{"formula": "MoBa3O6", "sg": "C2/m, No. 12", "case": "under biaxial strain of +2% in the (010) plane", "xc": "r2SCAN+D3(BJ)", "static εr": 38.1}
{"formula": "TlIn2RbSe4", "sg": "P-6m2, No. 187", "case": "+2% biaxial strain in (10-10), no Poisson relaxation", "xc": "DFT (PBEsol)", "remark": "doubtful", "static εr": 22.5}